Simulation summary

BaCaPtSi₃ (space group Fmmm, No. 69) was studied in r2SCAN (remark: metallic, and in good metals electrons carry most of the heat), where its Pugh ratio (K/G) equals 1.86, its P-wave velocity V_P equals 4.80 km s⁻¹, its shear-wave speed c_s equals 2.69 km s⁻¹, its Debye-averaged speed of sound equals 2.99 km s⁻¹, its Debye temperature θ_D equals 311 K and its glass limit of κ_lat equals 0.69 W/(m·K).